DFT results

| Crystal | Space group | System | Functional | Remark | ²⁷Al C_Q [MHz] | Spin density integrated over the atom's Voronoi cell [electrons] |
|---|---|---|---|---|---|---|
| wurtzite AlN | P63mc | interstitial H, charge 0, spin 1/2, about C3v symmetry, nucleus: Al with 4 N at 1.89 to 1.92 Å and 1 H at 1.97 Å, 1.97 Å from the atom with the most spin, mean of 3 alike | r2SCAN on HSE06 geometries | this charge is never the stable one | 2.53 | 0.003 |
| α-Al2O3 | R-3c, #167 | Si–vacancy defect pair (Si_Al–V_O), charge 0, spin 1/2, about C1 symmetry, nucleus: Al with 5 O at 1.87 to 2.05 Å, 3.11 Å from the atom with the most spin | DD-PBE0 on HSE06 geometries | this charge is never the stable one | 5.09 | 0.221 |